Simulation summary

1. Zn2SiGePAs3 in P1: r2SCAN volume 21.3 A^3/atom
2. Cs3RbNa2Sb2 in P3m1: r2SCAN formation enthalpy -0.56 eV atom⁻¹
3. La4Au3Ge in Pmm2: HSE06 density of states within about 0.4 eV of the Fermi energy 0.730 states/eV per atom
4. FeIr7 in Fm-3m: HSE06 (remark: not the ground state) magnetization M 0.62 Bohr magnetons per atom
5. Rb2Na2HfTe4 in C222: PBEsol (remark: without LO-TO splitting) highest phonon wavenumber at q = 0 (without LO–TO splitting) 220 cm⁻¹
6. TlAsF6 (thallium(I) hexafluoroarsenate) in R-3, (11-20)-plane biaxial strain: +1.5%: PBEsol volume 16.0 A^3/atom
7. Ga4GeO4 in I-4: DD-PBE0+SOC theoretical bandgap 1.87 eV
8. YAgAs in P63/mmc: PET-OMAD-S (machine-learned potential) formation enthalpy -0.73 eV atom⁻¹